formula  case  functional  remark  molybdenum 3d5/2 electron binding energy below the Fermi level after calibration against a single experimental peak [eV]  Mo 3d5/2 binding energy shift relative to the substrate peak [eV]
bare Mo(110) surface  surface Mo atom (bonded to 10 Mo, and to F and N of the adsorbate; 0.1 Å above the adsorbate-free surface's top heavy atom) beside reacted NF3 (split into N (on Mo) and 3 × F (on Mo)), coverage 0.89 per nm²  RPBE ΔSCF on r2SCAN+rVV10 geometries  its lab check passed, but had no case like this; other products may be lower  227.96  0.07